Simulation summary

crystal & system & method & remark & result \\
\hline
a-Si$_{3}$N$_{4}$ (NH$_{2}$ areal density = 4.3 nm⁻², NH areal density = 4.3 nm⁻²) & etch step (*N)3Si(NH2) + HF(g) + H2O(g) → (*N)3SiF + H2O(g) + NH3(g) (HF replacing NH2, with H2O as the proton's relay), at the Si that starts bonded to N at 1.73, N at 1.73, N at 1.79 and N at 1.79 Å, whose 1.73 Å bond breaks, 1.16 nm² cell & r2SCAN+rVV10 & its edge-sharing tetrahedra may be unusually reactive; one patch of a glass that a learned potential made; one site of one small amorphous model; the surface is metastable, as it has a lower form & vibrational zero-point energy of the separated products relative to that of the separated reactants 0.04 eV \\
a-AlN & reaction Al-N + HF → Al-F + H-N of one molecule with one Al-N bond, at one 1.86 Å bond picked for a low product, with the attacked Al bonded to 4 N, and the leaving N to 4 Al at angles of 94°, 101° and 139° to the bond & r2SCAN+rVV10 & a learned potential made the glass; other bonds change too; the molecule falls apart with no barrier; the attacked bond doesn't fully break & ΔE$_{ZPE}$ for the reaction (starting from the free gas and the empty glass) 0.14 eV \\
α-quartz SiO2(0001) with 9.7 geminal silanols per nm² & etch step (*O)2SiF(OH) + HF(g) + NH3(g) → (*O)2SiF2 + H2O(g) + NH3(g) (HF replacing OH, with NH3 as the proton's relay), 1.44 nm² cell & r2SCAN+rVV10 & - & vibrational zero-point energy of the separated products relative to that of the separated reactants 0.00 eV \\
Si(001)-(2×1), bare except at the reaction site & reaction GaCl2* → GaCl* + Cl* (decomposition of an adsorbed fragment; the group's Cl moves to a surface Si atom that is three or more bonds from its site, and its Ga atom bonds to a surface Si atom that is two bonds from its site) at the two atoms of one dimer (Si-GaCl2 and Si-Cl), 2.36 nm² cell & r2SCAN+rVV10 & a state with two lone dangling bonds may have a lower, spin-polarized form; the reference surface isn't in its lowest form & zero-point vibrational contribution to the energy of reaction 0.03 eV \\
OH-terminated α-Al$_{2}$O$_{3}$(0001) (hydroxylated, 15.3 bridging groups per nm²) & etch step *Al + *OH + HBr(g) → *Al-Br + H2O(g) (HBr turning OH into H2O), 1.37 nm² cell & r2SCAN+rVV10 & - & difference in zero-point vibrational energy between the separated products and the separated reactants 0.01 eV \\
H-terminated Si$_{0.5}$Ge$_{0.5}$(100)-(2×1) with one H per dimer atom & etch step (*Si)SiF3 + HF(g) → *SiH + SiF4(g) (HF breaking the last Si-Si back bond; once the site has reacted with 2 HF), at the Si that starts bonded to F at 1.58, F at 1.59, F at 1.59 and Si at 2.33 Å, whose 2.33 Å bond breaks, 1.22 nm² cell & r2SCAN+rVV10 & may include the relief of strain in an etched pit; one random arrangement of the alloy & vibrational zero-point energy of the separated products relative to that of the separated reactants 0.02 eV \\
(2×1)-reconstructed Ge(100) surface with each dimer atom capped by a single Br & etch step (*Ge)2GeBr2 + HF(g) → (*Ge)GeBr2F + *GeH (HF breaking the Ge-Ge back bond; once the site has reacted with 1 Br2), 1.28 nm² cell & r2SCAN+rVV10 & a ligand bridges two atoms, which the equation doesn't show; includes the strain of a crowded layer; other bonds change too & ZPE correction to the reaction energy (separated reactants → product) -0.03 eV \\
Ir(111) with 8.8×10¹⁴ F/cm² on its terrace & etch step *IrF4 + *F → IrF5(g) (the Ir is an adatom, and takes F from the terrace), 1.02 nm² cell & r2SCAN+rVV10 & its electronic state is in doubt; the initial surface has a lower form; the open-shell product is less sure & ZPE correction to ΔE$_{r}$ to the separated products -0.02 eV \\
amorphous HfO2 with 6.7 F per nm² & etch step *HfF4 + HCl(g) → *HfF4-Cl + H (on 1 O) (HCl splitting its H-Cl bond), at a site where one Hf atom starts bonded to O at 1.96, O at 2.03, O at 2.03, F at 2.16, F at 2.18, F at 2.25, F at 2.43 Å, 1.19 nm² cell & r2SCAN+rVV10 & one patch of a glass that a learned potential made; one site of one small amorphous model; other bonds change too; the product isn't quite the equation's; the surface is metastable, as it has a lower form & zero-point energy correction to the reaction energy, from separated reactants to product 0.17 eV \\
unpassivated, adsorbate-free Si(001) surface, 2×1 & reaction 2 As (top layer) → As2(g) + a dimer vacancy (desorption of a group V dimer) at the two atoms of one dimer (bare As and bare As), 2.36 nm² cell & r2SCAN+rVV10 & its electronic state is in doubt & ZPE correction to the reaction energy, with separated products as the final state -0.10 eV \\
Co(0001) with 1.2 Br per nm² on its terrace & etch step *CoBr + *Br → CoBr2(g) (the Co is an adatom, and takes Br from the terrace), 0.84 nm² cell & r2SCAN+rVV10 & the open-shell product is less sure & ZPE correction to ΔE$_{r}$ to the separated products -0.02 eV \\
Re(0001) with 1.0 Cl per nm² on its terrace & etch step *ReCl4 + *Cl → ReCl5(g) (the Re is an adatom, and takes Cl from the terrace), 1.05 nm² cell & r2SCAN+rVV10 & the open-shell product is less sure & ZPE correction to ΔE$_{r}$ to the separated products -0.01 eV \\